{"formula": "Gd-substituted wurtzite GaN (33.3% cation-site substitution)", "case": "(0001) film, -2% epitaxial strain, one Ga₃₂Gd₁₆N₄₈ SQS supercell", "xc": "r²SCAN+rVV10", "remark": "not checked against measurements", "unit-cell edge length a [angstrom]": 3.336, "unit-cell parameter c [angstrom]": 5.465}
{"formula": "step in which adsorbed CH₃C(CH)C(CH₂)(CH₃)O and adsorbed O react to give adsorbed CH₃C(C)C(CH₂)(CH₃)O and adsorbed OH on Ru(0001)", "xc": "harmonic transition-state theory on RPBE//rev-vdW-DF2", "log10 of the forward rate constant in s⁻¹ at 200 °C, per site at unit coverages": 0.1, "log10 of the forward rate constant in s⁻¹ at 300 °C, per site at unit coverages": 2.5, "log10 of the forward rate constant in s⁻¹ at 400 °C, per site at unit coverages": 4.1, "log10 of the reverse rate constant in s⁻¹ at 300 °C, per site at unit coverages": 3.1}
{"formula": "ZrO2", "sg": "P42/nmc", "case": "Ta on Zr's site", "xc": "DD-RSH-CAM", "remark": "this charge state isn't settled", "nearest-neighbour distance dNN of Ta (neighbour: O), charge +1 [angstrom]": 1.93, "off-center distance of the Ta dopant, charge state +1 [angstrom]": 0.01, "nearest-neighbour distance dNN of Ta (neighbour: O), charge 0 [angstrom]": 2.01, "off-center distance of the Ta dopant, charge state 0 [angstrom]": 0.01, "nearest-neighbour distance dNN of Ta (neighbour: O), charge -2 [angstrom]": 2.06, "off-center distance of the Ta dopant, charge state -2 [angstrom]": 0.30}
{"formula": "bcc elemental tantalum", "case": "vacancy-mediated Mn diffusion on the Ta sublattice, path: the lowest for long-range travel", "xc": "DFT-PBEsol", "remark": "this method missed its lab check", "lowest principal component of the activation elastic dipole tensor, transition state minus the orientation average of the ground state (positive if the crystal expands) [eV]": 3.7, "ΔP2 (ΔP1 ≤ ΔP2 ≤ ΔP3), principal values of the saddle-point elastic dipole minus the orientation-averaged ground-state dipole, positive = expansive [eV]": 3.7, "largest eigenvalue of ΔPij = Pij(saddle) − ⟨Pij(ground state)⟩ averaged over orientations (positive for lattice expansion) [eV]": 5.5}